Crystal & System & Functional & Remark & E/atom above the bulk metal [eV] & Mean adsorption energy per atom relative to free atoms (positive = exothermic) [eV] \\
\hline
2-atom tungsten cluster adsorbed on the (2×1)-reconstructed Si(100) surface passivated by one NH$_2$ and one H per dimer, with all NH$_2$ aligned on one side of the row & most stable structure found, including reactions with the surface & DFT-PBEsol & the same calculation in r2SCAN+rVV10 missed its lab check; may include a change of the surface itself; an atom lies within the surface; it reacts with the surface, and a lower structure may well be missing & 2.70 & 6.44 \\